First-principles data

Within r²SCAN, C (space group Fd-3m) (in compression along [100], other stresses relaxed) is found to have a true compressive stress (at 24% compressive strain) of 227.6 GPa, a true compressive stress (at 26% compressive strain) of 231.3 GPa, a true compressive stress (at 28% compressive strain) of 232.2 GPa and a true compressive stress (at 30% compressive strain) of 228.2 GPa.
coherently strained Pt on Al(111) was studied in PBEsol (remark: the same calculation in r2SCAN+rVV10 missed its lab check on wetting), where its energy per atom to add monolayer 1 from the unstrained bulk metal (negative if it wets) equals -0.81 eV, its energy per atom to add monolayer 2 from the unstrained bulk metal equals 0.25 eV, its energy per atom to add monolayer 3 from the unstrained bulk metal equals 0.17 eV, its change in surface energy from the first monolayer, against the bulk metal equals -1.87 J/m² and its energy per atom to bury the first monolayer under the substrate's top layer equals -0.59 eV.
the abstraction reaction CoCl2 + CH3 → CoCl + CH3Cl in the gas phase was studied in transition-state theory with Eckart tunneling on PW6B95-D3(BJ)//ωB97X-D3(BJ) (remark: not checked against measurements; part of the path wasn't followed, so the barrier may be higher), where its log10 of the rate constant in cm³ molecule⁻¹ s⁻¹ (100 °C, high-pressure limit) equals -15.1, its log10 of the rate constant in cm³ molecule⁻¹ s⁻¹ (200 °C, high-pressure limit) equals -14.0, its log10 of the rate constant in cm³ molecule⁻¹ s⁻¹ (300 °C, high-pressure limit) equals -13.6 and its log10 of the rate constant in cm³ molecule⁻¹ s⁻¹ (400 °C, high-pressure limit) equals -13.3.
Within ωB97M-V/C-PCM//B3LYP-D4, the aqueous oxidation of the Si-H bond of Si(SiH3)2F-H (a cluster model of silicon) by H2O2 (3 further explicit waters, etchant at 1 mol/L, multistep oxidation) (remark: this method missed its lab check; the change with temperature is unreliable) is found to have a log10 of the Eyring rate per bond in s⁻¹ (80 °C, 1 mol/L of etchant) of -4.6.
A B interstitial (B_i) in 3R-molybdenum disulfide was studied in r2SCAN+rVV10 (remark: the spin is unsure; a lower state may be missing), where its unpaired electrons (charge +2) equals 1, its unpaired electrons (charge +1) equals 0.0, its unpaired electrons (charge 0) equals 1, its unpaired electrons (charge -1) equals 0.0, its local moment on the B atom (charge +2, in its PAW sphere) equals 0.17 μB and its local moment on the B atom (charge 0, in its PAW sphere) equals 0.01 μB.
Within rev-vdW-DF2, the reaction CHCHO* → HCO* + CH* on Ir(111) is found to have a C-C distance in the transition state (breaking bond) of 1.77 Å, a magnitude of the transition state's imaginary frequency (rigid slab) of 496 cm-1, a net Bader charge on the adsorbate in the transition state of -0.58 e and a zero-point correction to the forward barrier of -0.09 eV.
Within HSE06, an O self-interstitial (O_i) in β-gallium oxide (space group C2/m) (charge +1, spin 1/2, about C1 symmetry, nucleus: O with 3 Ga at 1.84 to 1.96 Å, 2.44 Å from the atom with the most spin) is found to have an isotropic ¹⁷O hyperfine coupling a of -2.62 MHz, an axial ¹⁷O hyperfine coupling b (A∥ = a + 2b) of -2.45 MHz, a quadrupole coupling eQVzz/h of ¹⁷O of 5.17 MHz, a field-gradient asymmetry η of 0.69, a net spin on the atom (in its Voronoi cell) of 0.011 electrons and a net p spin on the atom (in its PAW sphere) of 0.010 electrons.
A P atom occupying an As lattice site (P_As) in zincblende gallium arsenide (space group F-43m) (charge state q = 0) was studied in HSE06, where its on-site force constant of P (in any direction) equals 12.2 eV/Å².